Calculated properties

Formula; Symmetry; Theory; Formation energy per atom [eV per atom]
TaV2Co6Ni3; R-3m; PBEsol; -0.26
NbW3S5Se3; Cm; PBE+D3(BJ); -0.86